Simulation summary

PBEsol run on MnGaSn (I4/mmm), (001) face, film 6.1 angstroms in thickness finished: mean nearest-neighbor separation = 2.690 Å, slab thickness between the outermost nuclei = 4.207 Å, minimum interatomic distance = 2.571 Å
r2SCAN run on BaSr3Pd (Pm-3m) finished: density of states within about 0.4 eV of the Fermi energy = 0.814 states/eV per atom